Compound; Case; Method; Remark; Quadrupole coupling C_Q of ¹¹⁵In [MHz]; Field-gradient asymmetry η
amorphous indium gallium oxide with an atomic In:Ga ratio of 2:1; "In atom (bonded to 6 O; 3.31 Å from the defect) at interstitial H (charge +1; as a hydroxyl; nearest metals In at 2.5 Å, In at 2.6 Å, In at 2.8 Å, Ga at 2.9 Å and In at 3.0 Å)"; r2SCAN meta-GGA; "such values missed their lab check, which had only other elements; a learned potential made the glass; includes a lasting rearrangement of the glass"; -224; 0.54